## Cu3ZrHf [Cmcm, #63]
r²SCAN results
density of states within about 0.2 eV of the Fermi level: 0.687 states/eV per atom

## CrV4Ti [C2/m, #12]
optB88-vdW results
density of states within about 0.2 eV of the Fermi level: 1.583 states/eV per atom

## Ag2Y3Si4 [C2/m, #12]
PBEsol results
density of states within about 0.2 eV of the Fermi level: 0.328 states/eV per atom
shear modulus (Hill average): 58.95 GPa
Young's modulus (Hill average): 147.4 GPa
Poisson's ratio (Hill average): 0.250
longitudinal speed of sound in a polycrystal: 5.609 km/s
transverse speed of sound in a polycrystal: 3.239 km/s

## Zr4N3 [I4/mmm]
LDA results
density of states within about 0.2 eV of the Fermi level: 0.486 states/eV per atom

## Au3Ag6In2 [C2/m], (001) surface, 10.1 Å film
r²SCAN results
remark: doubtful
density of states within about 0.2 eV of the Fermi level: 0.285 states/eV per atom

## Ag8Cu [P-1], (100) surface, 9.4 Å film
r²SCAN results
density of states within about 0.2 eV of the Fermi level: 0.264 states/eV per atom

## rock salt gallium telluride (110), film 8.2 angstroms in thickness
LDA results
density of states within about 0.2 eV of the Fermi level: 0.420 states/eV per atom

## Co2BaSi2 (101) [I4/mmm, #139], film 11.1 angstroms in thickness
PBEsol results
density of states within about 0.2 eV of the Fermi level: 0.518 states/eV per atom

## V3S4 (trivanadium tetrasulfide) [C2/m, #12], (110) surface, film 15.3 angstroms in thickness
r²SCAN results
remark: not the ground state; doubtful
density of states within about 0.2 eV of the Fermi level: 0.316 states/eV per atom
spin polarisation near the Fermi level: 73.21 %
largest spin moment on one atom: 1.999 μB

## GaRh5Y6 (001) [Immm, #71], film 7.2 angstroms in thickness
vdW-DF-C09 results
density of states within about 0.2 eV of the Fermi level: 0.732 states/eV per atom

## LaScNi2Sn2 [P-3m1], (10-10) surface, 7.6 Å film
r²SCAN results
density of states within about 0.2 eV of the Fermi level: 0.861 states/eV per atom

## InMoHf2 [P4/mmm, #123]
r²SCAN results
density of states within about 0.2 eV of the Fermi level: 0.505 states/eV per atom
mean Fermi velocity: 4.477 10⁵ m/s

## CrCoAs2 (010) [Pmn21, #31], film 10.7 angstroms in thickness
r²SCAN results
density of states within about 0.2 eV of the Fermi level: 0.373 states/eV per atom
spin polarisation near the Fermi level: 17.59 %
largest spin moment on one atom: 3.520 μB

## CaMgGa3 [I-4m2], (100) surface, 8.5 Å film
PBEsol results
remark: doubtful
density of states within about 0.2 eV of the Fermi level: 0.404 states/eV per atom

## MnCu4Se4 (001) [I-42m, #121], film 5.6 angstroms in thickness
r²SCAN results
density of states within about 0.2 eV of the Fermi level: 0.557 states/eV per atom
spin polarisation near the Fermi level: 75.79 %
largest spin moment on one atom: 3.817 μB

## NbHf2VC4 (010) [C2/m, #12], film 4.7 angstroms in thickness
HSE06 results
density of states within about 0.2 eV of the Fermi level: 0.329 states/eV per atom

## Au2Pt (0001) [P-3m1, #164], film 14.1 angstroms in thickness
TM results
density of states within about 0.2 eV of the Fermi level: 0.437 states/eV per atom

## SnCuBa (110) [C2/m, #12], film 12.4 angstroms in thickness
HSE06 results
density of states within about 0.2 eV of the Fermi level: 0.458 states/eV per atom

## AlAg2Mn2S6 (010) [C2/m, #12], film 5.1 angstroms in thickness
HSE06 results
density of states within about 0.2 eV of the Fermi level: 0.134 states/eV per atom
spin polarisation near the Fermi level: 100 %
largest spin moment on one atom: 3.623 μB

## CdO (cadmium oxide), (10-10) surface slab, t ≈ 13 Å, outermost O atoms replaced with Te
optB86b-vdW results
density of states within about 0.2 eV of the Fermi level: 0.116 states/eV per atom

## Ca5RhPd4 [P4/mmm], (110) surface, 7.4 Å film
r2SCAN+SOC results
remark: doubtful
density of states within about 0.2 eV of the Fermi level: 0.383 states/eV per atom

## SnInCu (100) [P4/nmm, #129], film 11.2 angstroms in thickness
PBEsol results
remark: doubtful
density of states within about 0.2 eV of the Fermi level: 0.440 states/eV per atom

## IrMgO4 (001) [P21/c, #14], film 5.0 angstroms in thickness
r²SCAN results
density of states within about 0.2 eV of the Fermi level: 0.753 states/eV per atom

## Ga2Mo2Hf, (100) surface slab, thickness ≈ 10 Å, indices referred to the ordered cell, Sn substituted for the outermost Ga
r²SCAN results
density of states within about 0.2 eV of the Fermi level: 0.666 states/eV per atom

## Sc2N (11-20) [R-3m, #166], film 8.0 angstroms in thickness
PBEsol results
density of states within about 0.2 eV of the Fermi level: 1.005 states/eV per atom

## Sn3Ir2 [C2/c, #15]
r²SCAN results
density of states within about 0.2 eV of the Fermi level: 0.341 states/eV per atom

## Zn4Pd5Pt4, (110) surface slab, thickness ≈ 14 Å, indices referred to the ordered cell, Au substituted for the outermost Pt
r²SCAN results
density of states within about 0.2 eV of the Fermi level: 0.454 states/eV per atom

## Mo4WNb (100) [Cmm2, #35], film 9.5 angstroms in thickness
r2SCAN+SOC results
density of states within about 0.2 eV of the Fermi level: 0.790 states/eV per atom

## InLa, (110) surface slab, t ≈ 14 Å, outermost In atoms replaced with Cd
r²SCAN results
density of states within about 0.2 eV of the Fermi level: 0.962 states/eV per atom

## Pt4Rh3Ru2 (100) [C2/m, #12], film 21.8 angstroms in thickness
optB88-vdW results
density of states within about 0.2 eV of the Fermi level: 1.408 states/eV per atom

## V2S3 (vanadium(III) sulfide) [R-3c, #167]
HSE06 results
density of states within about 0.2 eV of the Fermi level: 0.206 states/eV per atom

## In2Sc6N [Fm-3m, #225]
HSE06 results
density of states within about 0.2 eV of the Fermi level: 0.826 states/eV per atom